First-principles data

rhombohedral ordered In0.75Ga0.25S (R3m) / r2SCAN+rVV10 / modulus of rigidity: 18 GPa / elastic modulus (E): 46 GPa
cubic Mn3MgN (Pm-3m) / r²SCAN / modulus of rigidity: 72 GPa / elastic modulus (E): 177 GPa
monoclinic ordered Cs0.5Na0.5VO3 (C2/c) / r²SCAN / modulus of rigidity: 12 GPa / elastic modulus (E): 33 GPa
monoclinic YCI (C2/m) / r2SCAN+D4 / modulus of rigidity: 15 GPa / elastic modulus (E): 37 GPa